We ran PET-MAD-S 1.6 (machine-learned potential) on hexagonal Sc2SbSe (space group P-6m2) and found that its wavenumber of the lowest-lying optical phonon at the Brillouin zone centre (negative if imaginary) is 132.4 cm^-1.